| formula | symmetry | case | functional | remark | result |
|---|---|---|---|---|---|
| Pb2Bi2Te5 | P-3m1 | - | LDA | - | average DOS within approximately ±0.4 eV of the Fermi level 0.402 states/eV per atom |
| Sc2Mn4SiGeC2 | Amm2 | - | PBEsol+DMFT | - | calculated band gap 0.00 eV |
| Ir5Cu | P4/mmm | - | HSE06 | - | average DOS within approximately ±0.2 eV of the Fermi level 0.689 states/eV per atom |
| SrTlO6Cl | P312 | - | DD-r2SCANH | - | calculated E_g (direct) 3.628 eV |
| VFe6Ir | P4/mmm | - | SevenNet-0 (machine-learned potential) | - | E_form -0.15 eV/atom |
| ZrRuFeSn | F-43m | - | r²SCAN | - | calculated E_g (direct) 0.302 eV |
| Sr2BiSbO2S3 | P-1 | P-1 ordering, 60% unlike pairs | HSE06 | - | energy relative to the Cm ordering -4.771 meV atom⁻¹ |
| HfNi6As | P4/mmm | - | MACE-MPA-0 (machine-learned potential) | - | bulk modulus B_0 177 GPa |
| Ti2TeSe6 | C2/m | - | rev-vdW-DF2 | - | calculated band gap 0.00 eV |
| HfZrSn2S8 | P2/m | +6.75% [100]/[010] shear strain | HSE06+D3 | - | calculated band gap 1.00 eV |
| MgZn2Te3 | I-4m2 | - | SevenNet-l3i5 (machine-learned potential) | - | E_form -0.61 eV/atom |
| Sc3IrRhPb | I4/mmm | I4/mmm ordering, 80% unlike pairs | BEEF-vdW | doubtful: it includes the strain energy of another functional's geometry | E_form -0.77 eV/atom |